Computed values

Compound & Space group & Case & Theory & Remark & Surface energy [J/m2] & experiment \\
\hline
stishovite (SiO$_{2}$) & P4$_{2}$/mnm & (1 1 0) slab, slab thickness = 11.9 Å & PBEsol & - & 1.30 & SiO2 (phase not stated): mean surface energy 0.287 J/m² \\
(1 0 0)-oriented Be$_{2}$Cd$_{3}$S$_{4}$Te surface & I-4m2 & slab thickness = 5.8 Å & PET-OMAD-S (machine-learned potential) & - & 0.40 & - \\
(1 1 1)-oriented L12 ZrIr$_{3}$ surface & Pm-3m & slab thickness = 9.2 Å & BLYP & doubtful: it includes the strain energy of another functional's geometry & 1.96 & - \\
(1 1 0)-oriented L10 CoPt surface & - & slab thickness = 5.6 Å & PET-OMat-S (machine-learned potential) & - & 2.21 & - \\
LiF & Fm-3m & (001) surface, 10.0 Å film & PBE+D3(BJ) & doubtful: it includes the strain energy of another functional's geometry & 0.60 & LiF (Fm-3m): surface energy 0.34 J/m² (single crystal) \\
PdBiSb & P-1 & (110) surface, 9.4 Å film & PET-OMat-S (machine-learned potential) & - & 0.40 & - \\
tin oxide (SnO$_{2}$) & P3$_{1}$21 & (0001) slab, slab thickness = 6.3 Å & PBEsol & - & 0.81 & - \\
arsenopyrite (FeAsS) & - & (1 0 0) slab, slab thickness = 10.4 Å & LDA & doubtful & 1.42 & - \\
ZrTiSi2 & P21/m & (010) surface, 7.4 Å film & LDA & - & 2.20 & - \\
Ga & Cmce & (010) surface, 15.3 Å film & LDA & - & 1.19 & Ga (Cmce): mean surface energy 0.767 J/m² (283 to 293 K) \\
Ga$_{2}$AuBi$_{3}$ intermetallic & P6/mmm & (11-20) slab, slab thickness = 10.9 Å & PBEsol & - & 0.29 & - \\
(1 0 0)-oriented ordered Ge$_{0.5}$Si$_{0.5}$O$_{2}$ surface & Pmn2$_{1}$ & slab thickness = 8.4 Å & PET-MAD-S 1.6 (machine-learned potential) & - & 2.29 & - \\
silver bismuth sulfide (AgBiS) & Pnma & (0 1 0) slab, slab thickness = 6.6 Å & PET-OMat-S (machine-learned potential) & - & 0.18 & - \\
(0 1 0)-oriented monoclinic CoAs$_{2}$ surface & - & slab thickness = 8.7 Å & SevenNet-l3i5 (machine-learned potential) & - & 1.00 & - \\
(0 0 1)-oriented rock-salt MgSe surface & Fm-3m & slab thickness = 16.3 Å & PW91 & doubtful: it includes the strain energy of another functional's geometry & 0.35 & - \\
palladium nickel germanide (PdNiGe$_{2}$) & Pmc2$_{1}$ & (0 1 0) slab, slab thickness = 17.8 Å & LDA & - & 1.84 & - \\